DFT results

rev-vdW-DF2 run on Ru(cymene)(tmm) adsorbed on Ru(0001) precovered with 3.8 NH per nm², 1.59 nm² cell, cymene: p-cymene, tmm: trimethylenemethane finished: net atoms-in-molecules (AIM) charge of the adsorbate = -0.19 e, work function shift upon adsorption = -0.53 eV, highest harmonic vibrational frequency of the adsorbate = 3120 cm^-1
DD-RSH-CAM run on MgZnSe2 in P-4m2, tetragonal, Mo at the Zn position, an ordered alloy finished: photoluminescence linewidth at room temperature for recombination of a valence-band hole with the defect in charge state 0 = 0.38 eV
r2SCAN+rVV10//rev-vdW-DF2 run on bond scission in CH2* yielding CH* + H* on Si-terminated TaSi2(10-12) after adsorption of an additional 15.7 Si atoms nm⁻², 1.53 nm² cell (remark: not checked against measurements; the surface itself rearranges; the layer rearranges into a higher form than its reference, and a lower one may exist; an adsorbed state may be short-lived; the layer has a lower arrangement that the search missed; the layer is metastable) finished: ΔEr (each adsorbed species calculated separately) = 0.24 eV
r²SCAN run on Co in Fm-3m, cubic, Mn_Co-H_i pair, 108-site supercell, 3.05 Å apart, sharing 3 host neighbours, H beside 6 Co finished: V_rel(pair) − ΣV_rel(isolated defects) = -0.1 Å^3, max. displacement of a matrix atom = 0.06 Å, QTAIM atomic charge q(Mn) = 0.50 e, nearest Mn–Co separation = 2.52 Å, off-center displacement of Mn = 0.01 Å, QTAIM atomic charge q(H) = -0.33 e